tetragonal Y$_2$MnO$_8$As (#119), (110) facet, 2 O termination above YMn, from the bulk band edges by HSE06 => E$_{vac}$ − E$_{VBM}$ 8.11 eV
monoclinic indium telluride chloride (#14), (110) facet, Cl termination above TeCl, from the bulk band edges by r²SCAN+rVV10 => E$_{vac}$ − E$_{VBM}$ 6.74 eV
cubic SnPtTe (#198), (210) facet, Sn termination above Pt, from the bulk band edges by HSE06 => E$_{vac}$ − E$_{VBM}$ 4.73 eV
β-niobium(V) oxynitride, (100) facet, O termination above Nb, from the bulk band edges by HSE06 => E$_{vac}$ − E$_{VBM}$ 7.78 eV
C8HN4O2Rb (P21/c), (100) surface, ending in OH over RbCN2, from the bulk band edges by r²SCAN+rVV10 => E$_{vac}$ − E$_{VBM}$ 5.56 eV
Cu2In2Se3S (C2), (110) surface, ending in S over In, from the bulk band edges by r2SCAN => E$_{vac}$ − E$_{VBM}$ 5.30 eV
SrAl2O4 (P63), (10-10) surface, ending in 2 O over O, from the bulk band edges by r2SCAN => E$_{vac}$ − E$_{VBM}$ 6.47 eV
BaDy2NiO5(010) slab (Immm, #71), 2 O termination above BaDy2NiO, from the bulk band edges by HSE06 (remark: 4f levels left out) => E$_{vac}$ − E$_{VBM}$ 6.18 eV
triclinic W$_2$CuLi$_2$O$_8$ (#2), (101) facet, O termination above Li, from the bulk band edges by r2SCAN => E$_{vac}$ − E$_{VBM}$ 7.05 eV
trigonal Ti$_3$La$_6$S$_{14}$ (#143), (01-11) facet, LaS termination above LaS and S, from the bulk band edges by r2SCAN => E$_{vac}$ − E$_{VBM}$ 2.94 eV
monoclinic NbCaF$_6$ (#12), (11-1) facet, F termination above CaNbF$_4$, from the bulk band edges by r2SCAN => E$_{vac}$ − E$_{VBM}$ 4.60 eV
monoclinic Nb$_3$Cs$_2$O$_5$Cl$_7$ (#15), (100) facet, Cs termination above 3 Cl, from the bulk band edges by HSE06 => E$_{vac}$ − E$_{VBM}$ 7.40 eV
wurtzite-derived zinc titanium nitride, (100) facet, ZnTiN$_2$ termination above ZnTiN$_2$, from the bulk band edges by r2SCAN => E$_{vac}$ − E$_{VBM}$ 4.79 eV
rhombohedral gadolinium orthoaluminate (#167), (11-20) facet, 2 O termination above O, from the bulk band edges by HSE06 => E$_{vac}$ − E$_{VBM}$ 7.75 eV
monoclinic C$_5$H$_6$N$_3$NaO$_7$ (#11), (011) facet, a half layer of H termination above O, a half layer of H and Na, from the bulk band edges by HSE06 => E$_{vac}$ − E$_{VBM}$ 6.72 eV
monoclinic AgLa$_2$F$_8$ (#12), (110) facet, F termination above Ag, from the bulk band edges by HSE06 => E$_{vac}$ − E$_{VBM}$ 8.24 eV